compound; space group; case; method; remark; result
CoRh2Mo; #139; (100)-oriented surface, 5.6 Å slab; GGA-PBEsol; -; electron work function 4.82 eV
ordered HgSe0.75Te0.25; #31; neutral antisite selenium on the tellurium sublattice (Se(Te)), relative to the pure elements, supercell of 32 atoms; PET-OMat-S (machine-learned potential); -; defect formation energy -0.05 eV
InSiTe3; #162; lithium replacing indium (Li(In)), sublattice concentration 1/6; r2SCAN+D3(BJ); -; "calculated largest energy gap near the Fermi level 0.567 eV; calculated occupied-unoccupied gap 0.000 eV"
GeAs2Te4; #166; gold replacing germanium (Au(Ge)), sublattice concentration 1/4; MACE-MPA-0 (machine-learned potential); doubtful: it includes the strain energy of another functional's geometry; ΔE_sub 0.36 eV
TlBaSb; #186; -; PET-OMat-S (machine-learned potential); -; ΔHf -0.67 eV atom⁻¹
KLi6IrO6; R-3m; neutral O interstitial, 28-atom cell, from the pure elements; GGA-PBEsol; -; defect formation energy 0.79 eV
Co2MoTi3Si3; #38; (010)-oriented surface, 5.4 Å slab; r2SCAN meta-GGA; -; "electronic density of states near the Fermi level (within about 0.2 eV) 0.617 states/eV per atom; spin polarisation of the electronic states near the Fermi level 19.04 %; maximum spin magnetic moment on a single atom 1.581 μ_B"
W4STe7; Cm; neutral Te-on-W antisite (site 3 of 4), 24-atom cell; r2SCAN+rVV10; -; "average outward displacement of the defect's nearest neighbors 0.284 angstrom; largest atomic shift in the host crystal 0.665 angstrom"
orthorhombic perovskite barium hafnium sulfide; -; (001)-oriented surface, 6.9 Å slab; GGA-PBEsol; doubtful: the cells may differ in a second way, such as a distortion that only some of them made, so their differences needn't come from the stated change; ionization potential 6.01 eV
SbSe2; #12; two-dimensional structure, N = 2 layers; rev-vdW-DF2; -; calculated minimum direct band gap 0.993 eV
ordered TiTa0.5Nb0.5N2; #139; (100)-oriented surface, 8.6 Å slab; HSE06 hybrid DFT; -; electron work function 2.78 eV
In2K3Br5; #139; (110)-oriented surface, 9.8 Å slab; r2SCAN meta-GGA; -; ionization potential 4.68 eV